First-principles data

According to DFT (PBEsol), MgLa2S4 (Fd-3m) (at 4.5 GPa) has a lowest optical phonon at the zone centre (negative if imaginary) of -28.69 cm⁻¹, a mean electronic relative permittivity of 5.749, a long-wavelength refractive index (mean over directions) of 2.398 and a birefringence (extraordinary less ordinary index) of 0.000.